| Formula | Symmetry | Functional | Volume [Å³ per atom] |
|---|---|---|---|
| LaInSe2 | P21/m | PET-OMAD-S (machine-learned potential) | 26.0 |